- ordered CdS0.25Se0.75 in R3m, No. 160, -1% biaxial strain in the (0001) plane: PET-OMat-S (machine-learned potential) lowest ω_opt(Γ) (< 0 if imaginary) 28.06 cm⁻¹
- Y2Pt2Cu in Immm, No. 71: r2SCAN meta-GGA (remark: doubtful: the average over energy may be far from the value at the Fermi level itself, and can even change the other way) electronic DOS in a window of about ±0.2 eV centered on the Fermi energy 0.507 states/eV per atom
- CsRbSrSe2O8 in R3m: AM05 (remark: doubtful: it includes the strain energy of another functional's geometry) enthalpy of mixing ΔH_mix from the R-3m end members Rb2SrSe2O8 and Cs2SrSe2O8 2.538 meV atom⁻¹
- BiGaO3 in Cm, at 6 GPa: r²SCAN+D3(BJ)-ATM cell volume per atom 12 Å³ per atom
- HfZrCS in P-6m2, No. 187: WC electronic DOS in a window of about ±0.2 eV centered on the Fermi energy 0.195 states/eV per atom
- In3GaP3As in Cm, No. 8, +2.4% biaxial strain in the (001) plane: PET-MAD-S 1.6 (machine-learned potential) cell volume per atom 26 Å³ per atom
- IrRhP2S2 in P21: WC (remark: doubtful: it includes the strain energy of another functional's geometry) ΔH_f -0.8 eV atom⁻¹
- LuNi2Si2 in I4/mmm, No. 139, -2% uniaxial strain along [100]: DFT (PBEsol) electronic DOS in a window of about ±0.2 eV centered on the Fermi energy 0.641 states/eV per atom, strain energy per atom 3.283 meV atom⁻¹, applied uniaxial stress (σ > 0 for tension) -3.587 GPa